Calculated properties

| Formula | Symmetry | System | Functional | Remark | Result | experimental value |
|---|---|---|---|---|---|---|
| Mg$_{2}$GaVP$_{4}$ | I$\bar{4}$ | neutral Ga-on-vanadium antisite defect, 32 atoms/cell | PBEsol | doubtful: the moment doesn't fit the electron count, so bands are partly filled on this k-mesh | total magnetic moment per cell 1.224 μB; maximum site-projected spin moment 0.077 μB | - |
| Zr3TaAl2C2 | P3m1 | O substituting for C (next to 6 Zr), 1 in 8 | PBEsol | - | a-axis lattice constant 3.213 Å; unit-cell parameter c 14.31 Å; average distance from the dopant site to its 6 nearest neighbors 2.269 Å; atomic volume change ΔΩ/Ω$_{0}$ -1.121 % | - |
| CaPbTe$_{2}$ | - | (11-20) film, parent-cubic {110} orientation, with a thickness of about 9 Å | HSE06@PBE | - | computed direct gap E$_{g}$,dir 2.227 eV | - |
| Al$_{2}$PbGeI$_{2}$ | P3m1 | - | PET-OMAD-S (machine-learned potential) | doubtful: it includes the strain energy of another functional's geometry | E$_{form}$ -0.2 eV/atom | - |
| Zr$_{3}$Sn$_{3}$N$_{8}$ | R$\bar{3}$m | N-site O (next to 3 Sn and 1 Zr), 1/16 substitution | WC | doubtful: it includes the strain energy of another functional's geometry | substitution energy -1.7 eV | - |
| NbOBrI | C2 | sheet, 1-layer | PBE | doubtful: it includes the strain energy of another functional's geometry | E$_{form}$ -1.5 eV/atom | - |
| Zr$_{3}$CN$_{2}$ | P$\bar{3}$m1 | - | PBEsol | - | a-axis lattice constant 3.252 Å; unit-cell parameter c 7.938 Å; volumetric mass density 7.165 g/cm³; mean NN distance 2.282 Å; minimum nearest-neighbour distance 2.273 Å | - |
| (111)-oriented silicon surface | - | 6.3 Å film with H-terminated surfaces | r2SCAN | - | valence band maximum below the vacuum level 5.1 eV | - |
| SnGeBi$_{4}$S$_{8}$ | C2/m | sheet, 2L | r2SCAN+rVV10 | - | valence band maximum below the vacuum level 6.1 eV | - |
| (010)-oriented Nb$_{2}$Cr$_{2}$CN surface | P2$_{1}$/m | 6.1 Å thick layer | r2SCAN | - | work function Φ 3.7 eV | - |
| Sn4S7Te | P3m1 | Al substituting for Sn (site 4 of 4), 25% Al | r2SCAN | - | average DOS within approximately ±0.4 eV of the Fermi level 0.282 states/eV per atom | - |
| BiSbSeTe$_{2}$ | C2/m | sheet, 1-layer | HSE06@PBE | - | computed bandgap energy 1.2 eV | - |
| HfZrO4 | P21/m | (010) surface, 7.2 Å film | LDA | doubtful: it includes the strain energy of another functional's geometry | surface energy 1.3 J/m^2 | - |
| BiSb$_{3}$S$_{2}$Te$_{4}$ | Cm | - | PBE+D3(BJ) | - | volumetric mass density 6.550 g/cm³; mean NN distance 2.934 Å; a-axis lattice constant 19.50 Å; lattice parameter b 4.165 Å; unit-cell parameter c 7.224 Å; angle β between the conventional lattice vectors a and c 97.03 degrees | - |
| (11$\bar{2}$0)-oriented ordered Ge$_{0.75}$Sn$_{0.25}$ surface | P3m1 | 4.2 Å film with H-terminated surfaces | r2SCAN | - | valence band maximum below the vacuum level 5.5 eV | - |
| (11$\bar{2}$0)-oriented Li$_{2}$NbBiO$_{6}$ surface | R$\bar{3}$ | 7.9 Å thick layer | PBE | - | valence band maximum below the vacuum level 7.0 eV | - |
| ordered Hf$_{0.5}$Ti$_{0.5}$N | P4/mmm | neutral missing N atom (next to 4 Hf and 2 Ti), 32 atoms/cell | PBE | - | average DOS within approximately ±0.4 eV of the Fermi level 0.428 states/eV per atom | - |
| MgCdZn$_{2}$O$_{4}$ | Pm | - | HSE06@PBE | - | computed largest energy gap near the Fermi level 2.441 eV; computed occupied-unoccupied gap 2.441 eV | - |
| Al2AsSb | P3m1 | neutral Sb vacancy, 36-atom cell | mBJ | doubtful | total magnetic moment per cell 0.327 μB; maximum site-projected spin moment 0.016 μB | - |
| Ti$_{2}$CN | R$\bar{3}$m | neutral missing Ti atom (next to 6 C), 32-atom cell, μ$_{i}$ = μ$_{i}$(pure element) | r2SCAN+rVV10 | doubtful: it includes the strain energy of another functional's geometry | E$_{f}$ 7.9 eV | - |
| dicesium trisulfide | Cc | S-site P (4-fold site), 1/18 substitution | PBE+D3 | doubtful: it includes the strain energy of another functional's geometry | substitution energy 0.2 eV | - |
| (101)-oriented L10 MnGa surface | - | 8.7 Å thick layer | PBE | - | work function Φ 4.5 eV | - |
| CsInF3 | Fm-3m | - | PBEsol+D3(BJ) | - | E$_{form}$ -2.7 eV/atom | - |
| rutile GeO2 | P42/mnm | neutral Ge vacancy, 24-atom cell | PBE | - | computed largest energy gap near the Fermi level 1.459 eV; computed occupied-unoccupied gap 0.000 eV | undoped GeO2 (rutile, P42/mnm): band gap 4.68 eV |